tetragonal NiLaSi (I41md), neutral Si on the Ni site, 30-atom simulation cell, with respect to the elemental phases by PET-OMat-S (machine-learned potential) -> formation energy -0.37 eV